Task: estimate the r2SCAN+rVV10 result for the Cd3Zn2Se2Te3(100) surface in Imm2, no. 44 (d_slab = 8.7 Å).
Answer: electron affinity (EA) 3.77 eV

Task: estimate the PBEsol result for the (11-20) surface of SrMnTeO6 in P312 (10.2 Å film).
Answer: electron affinity (EA) 5.34 eV

Q: What does PBEsol give for the (100) surface of FrTl2Cl3 in I4/mmm (7.0 Å film)?
A: The electron affinity (EA) is 2.65 eV.

Task: estimate the PBEsol result for the CdHg3S2Te2(11-20) surface in R3m, no. 160 (d_slab = 10.9 Å).
Answer: electron affinity (EA) 4.67 eV

Task: estimate the HSE12s+SOC result for a (100) slab of KTlSe2 (potassium thallium selenide) in I4/mcm, no. 140 (d_slab = 12.0 Å).
Answer: electron affinity (EA) 3.97 eV

Task: estimate the HSE06 result for a (100) slab of SnGe5 (tin germanide) in Cmc21, no. 36 (hydrogen-terminated film, 12.3 Å thick).
Answer: electron affinity (EA) 3.22 eV

Task: estimate the r²SCAN result for the Rb5H3Cl2(010) surface in C2/m, no. 12 (d_slab = 8.7 Å) (remark: doubtful: the cells may differ in a second way, such as a distortion that only some of them made, so their differences needn't come from the stated change).
Answer: electron affinity (EA) 0.44 eV

Q: What does PBEsol give for the (10-11) surface of ilmenite-type ZnTiO3 in R-3 (16.7 Å film)?
A: The electron affinity (EA) is 3.92 eV.

Q: What does HSE06 give for the chalcopyrite CdSiSb2(110) surface (d_slab = 9.0 Å)?
A: The electron affinity (EA) is 4.28 eV.

Q: What does PBEsol give for Ti substituting for Sn in a sheet of HfZrSnS6 (1 in 4)?
A: The electron affinity (EA) is 5.83 eV.

Task: estimate the rev-vdW-DF2 result for the Zn4SSe2Te(11-20) surface in R3m, no. 160 (d_slab = 8.0 Å).
Answer: electron affinity (EA) 3.97 eV

Task: estimate the HSE06 result for a (100) slab of KCaAs (potassium calcium arsenide) in P4/nmm, no. 129 (d_slab = 7.6 Å).
Answer: electron affinity (EA) 2.51 eV

Task: estimate the r2SCAN+D3(BJ)-ATM result for a two-dimensional structure of LaTlI (lanthanum thallium iodide).
Answer: electron affinity (EA) 3.49 eV

Q: What does HSE06 give for a (11-20) film of ZnSnSbBi (about 9 Å thick (on the ordered crystal's own axes), with As for the outermost Bi)?
A: The electron affinity (EA) is 4.36 eV.

Task: estimate the vdW-DF2 result for a (001) slab of Na2Li2HfO4 (sodium lithium hafnium oxide) in C2/m, no. 12 (d_slab = 18.4 Å).
Answer: electron affinity (EA) 1.29 eV

Q: What does LDA give for a substitutional S impurity at the Se site (site 1 of 3) in a sheet of ordered WSe1.5Te0.5 (16.7% S substitution) (remark: doubtful)?
A: The electron affinity (EA) is 5.36 eV.